Simulation summary

1. MoGeO₄ (space group Cmmm): GGA-PBE (remark: not the ground state) min. optical phonon freq. at Γ (imag. as negative) 133.9 cm⁻¹
2. MoCrSi₂ (space group P2₁): SevenNet-0 (machine-learned potential) min. optical phonon freq. at Γ (imag. as negative) 99.45 cm⁻¹
3. CoCuAl₃ (space group P3m1): LDA min. optical phonon freq. at Γ (imag. as negative) 186.9 cm⁻¹
4. Ga₅P₄Sb (space group I4̄m2): GGA-PBEsol min. optical phonon freq. at Γ (imag. as negative) 52.18 cm⁻¹
5. MoNi (space group P4/mmm): SevenNet-l3i5 (machine-learned potential) min. optical phonon freq. at Γ (imag. as negative) 137.5 cm⁻¹
6. In₂AlAs₂Sb (space group P3m1): PET-OMAD-S (machine-learned potential) min. optical phonon freq. at Γ (imag. as negative) 36.14 cm⁻¹
7. Pt₂GeSi (space group Pmn2₁): PET-OMAD-S (machine-learned potential) min. optical phonon freq. at Γ (imag. as negative) 30.58 cm⁻¹
8. BaCa₂As₂ (space group Cmc2₁): GGA-PBEsol min. optical phonon freq. at Γ (imag. as negative) 55.98 cm⁻¹
9. RuNiSi₂ (space group P2₁): MACE-MPA-0+D3(BJ) (machine-learned potential) min. optical phonon freq. at Γ (imag. as negative) 130.2 cm⁻¹
10. PtInGa (space group F-43m): GGA-PBE min. optical phonon freq. at Γ (imag. as negative) 124.5 cm⁻¹
11. Ga₃Te₂Se (space group Cm): MACE-MPA-0+D3(BJ) (machine-learned potential) min. optical phonon freq. at Γ (imag. as negative) 36.93 cm⁻¹
12. Ru₂GeSi (space group P2₁): GGA-PBE min. optical phonon freq. at Γ (imag. as negative) 131.2 cm⁻¹
13. TiHf₂NbC₄ (space group C2/m): PET-MAD-S 1.6 (machine-learned potential) min. optical phonon freq. at Γ (imag. as negative) 135.6 cm⁻¹
14. In5PAs2Sb2 (space group R3m): GGA-PBE min. optical phonon freq. at Γ (imag. as negative) 26.92 cm⁻¹
15. Zn₅S₂SeTe₂ (space group Imm2): PET-OMat-S+D3(BJ) (machine-learned potential) min. optical phonon freq. at Γ (imag. as negative) 41.71 cm⁻¹
16. Y₂CoAgBi₂ (space group R3m): GGA-PBEsol min. optical phonon freq. at Γ (imag. as negative) 75.45 cm⁻¹
17. WMoTe4 (space group Cm): rVV10 min. optical phonon freq. at Γ (imag. as negative) 68.35 cm⁻¹
18. MnCoSeTe (space group P3m1): MACE-MPA-0 (machine-learned potential) min. optical phonon freq. at Γ (imag. as negative) 103.3 cm⁻¹
19. CoCuAl₂ (space group Pmn2₁): EAM (force field) (remark: doubtful: it relaxed to a cell whose proportions differ from the given one's by over 8%) min. optical phonon freq. at Γ (imag. as negative) 95.98 cm⁻¹
20. In₂TeSe (space group R3m): PBE+D3(BJ) min. optical phonon freq. at Γ (imag. as negative) 35.65 cm⁻¹
21. Zn5SSe4 (space group I-4m2): PET-MAD-S 1.6 (machine-learned potential) min. optical phonon freq. at Γ (imag. as negative) 55.52 cm⁻¹
22. Ni₂Ge₃ (space group P3̄m1): SevenNet-l3i5 (machine-learned potential) min. optical phonon freq. at Γ (imag. as negative) 68.54 cm⁻¹
23. HfTiVN₃ (space group Imm2): PET-OMat-S (machine-learned potential) min. optical phonon freq. at Γ (imag. as negative) 123.9 cm⁻¹
24. NaYBi (space group I4/mmm): GGA-PBE min. optical phonon freq. at Γ (imag. as negative) 45.11 cm⁻¹